DFT results

| crystal | symmetry | system | functional | remark | result | expt. |
|---|---|---|---|---|---|---|
| Ca3Al4Zn2 | P-62m | constrained to the Ca3Al4Sn2 lattice | PBEsol | - | bulk resistivity at room temperature 27.8 μΩ·cm | - |
| ZrPtSe2Te2 | P3m1 | +1.5% uniaxial strain along [11-20], other dimensions held | rVV10 | without LO-TO splitting | highest optical phonon frequency at Γ 219 cm^-1 | - |
| RuAl2 | I4/mmm | +0.75% axial strain in the [001] direction | HISS | - | strain energy 0.539 meV/atom; uniaxial stress (tension positive) 1.767 GPa | - |
| MnCuZn6 | P4/mmm | -2% equibiaxial strain in (001) | PBEsol | - | lowest optical phonon frequency at Γ (imaginary shown as negative) 108.4 cm^-1 | - |
| Zr2InZn6 | P6/mmm | - | PET-OMAD-S (machine-learned potential) | - | elastic stiffness constant C44 39.27 GPa; isotropic Poisson ratio (VRH) 0.318; aggregate compressional wave velocity VP 4.223 km/s; transverse elastic wave velocity in the polycrystal 2.183 km/s; ΘD (elastic) 284.0 K | - |
| V3InO6 | R3 | - | HISS | - | max. atomic spin moment ms 1.686 μB | - |
| KCu3O2 | P-3m1 | on the lattice of RbCu3O2 | HSE06 | - | computed min. direct gap 2.749 eV | - |
| Ti3S3Se2Te | R3 | under 0.5 GPa pressure | HSE06+D3(BJ) | - | V/N 19.7 Å3/atom | - |
| TaReSi | P-62m | - | LDA | - | DOS near EF (about ±0.2 eV) 0.658 states/eV per atom | - |
| Ba2PtAgN | P4/mmm | - | HSE06 | without LO-TO splitting | highest optical phonon frequency at Γ 756 cm^-1 | - |
| Ta2MoWC3 | R3m | - | PBEsol | - | bulk resistivity at room temperature 51.0 μΩ·cm | - |
| LiCa2PSe | P4/mmm | - | r²SCAN+D3(BJ)-ATM | - | Γ-point frequency of the computational cell's topmost phonon branch 731.4 cm^-1 | - |
| LaBiO2S | I4mm | - | PBEsol | - | arithmetic mean of the Voigt and Reuss shear moduli 17.69 GPa; Hill Young's modulus EH 49.35 GPa; elastic stiffness constant C11 174.0 GPa; elastic stiffness constant C12 57.74 GPa; elastic stiffness constant C13 34.86 GPa | - |
| Fe3Si | Fm-3m | ε = -2.4% along [001], all other strain components zero | LDA | - | net magnetic moment μ 0.95 μ_B/atom | unstrained Fe3Si (D0_3, Fm-3m): saturation moment per atom = 1.15 μB (polycrystal, 300 K, MPMS magnetometry) |
| Al2InP3 | P6322 | (10-10)-plane biaxial strain: -3.6%, cell clamped out of plane | r2SCAN | - | DOS near EF (about ±0.4 eV) 0.235 states/eV per atom; strain energy 37.59 meV/atom; average in-plane stress (tensile positive) -10.31 GPa | - |
| HP-Bi2O3 | - | - | HSE06 | - | computed band-gap energy 2.73 eV | Bi2O3 (phase not stated): band gap = 2.8 eV (n-type) |
| LaTi2CoPd | I4mm | - | r2SCAN | - | mass per unit volume 6.939 g/cm3; mean nearest-neighbor separation 2.613 Å; a-axis length 4.279 Å; c-axis length 10.46 Å; avg. NN distance at the Co site (5 neighbors) 2.446 Å | - |
| MoCl6 | P-31m | - | SOGGA | - | computed min. direct gap 1.219 eV | - |
| ordered Sn0.5Ge0.25Si0.25O2 | Cmmm | - | r2SCAN | - | mh* (harmonic average over directions) 1.396 m_e; arithmetic mean of the Voigt and Reuss shear moduli 127.9 GPa; Hill Young's modulus EH 326.6 GPa; isotropic Poisson ratio (VRH) 0.277; aggregate compressional wave velocity VP 8.131 km/s | - |
| Ti5Ru | Cmmm | +3% axial strain in the [100] direction | r2SCAN | - | distance from ruthenium to the furthest atom in its first coordination sphere 2.790 Å; average transverse strain -0.733 % | - |
| ordered BaHf0.5Ti0.5RhP2 | C222 | - | HISS+SOC | - | computed band-gap energy 0.00 eV | - |
| AlAu | P-3m1 | (2,2) superlattice | WC | - | DOS near EF (about ±0.4 eV) 0.365 states/eV per atom | - |
| AgCaScF6 | P3 | - | PBEsol | without LO-TO splitting | highest optical phonon frequency at Γ 425 cm^-1 | - |
| LaGeNO2 | Imma | - | MACE-MPA-0 (machine-learned potential) | - | arithmetic mean of the Voigt and Reuss shear moduli 76.52 GPa; Hill Young's modulus EH 197.7 GPa; isotropic Poisson ratio (VRH) 0.292; aggregate compressional wave velocity VP 6.060 km/s; transverse elastic wave velocity in the polycrystal 3.287 km/s; ΘD (elastic) 475.9 K | - |